{"formula": "C at the Σ13 (31-40)[0001] symmetric tilt grain boundary in hcp Ru", "case": "one impurity atom per 0.83 nm²", "xc": "GGA-PBEsol", "remark": "the same calculation in r2SCAN missed its lab check", "segregation energy from an interstitial site in bulk Ru (negative if bound) (most stable site) [eV]": -1.30}